Calculated properties

Crystal & Symmetry & Theory & Theoretical band gap [eV] \\
\hline
tetragonal ScCuTeO6 & No. 102 & HSE06 & 1.95 \\
trigonal In2SrGeSi & No. 156 & HSE06 & 0.00 \\
monoclinic MoTlK2Cl8 & No. 10 & HSE06 & 1.70 \\
Ba3Ag2As4 & C2/m & HSE06 & 0.00 \\